{"compound": "α-quartz SiO2(10-10) with 7.6 vicinal silanols per nm²", "system": "etch step (*O)3SiF + HF(g) + NH3(g) → (*O)2SiF2 + *OH + NH3(g) (HF breaking the Si-O back bond, with NH3 as the proton's relay), 1.31 nm² cell", "method": "RPBE//r²SCAN+rVV10", "remark": "r2SCAN+rVV10 missed its lab check on barriers; a higher saddle may lie on the way; the reference surface relaxed to a lower form", "ΔETS vs. isolated reactants [eV]": 0.92, "E(TS) − E(adsorbed products) [eV]": 0.17}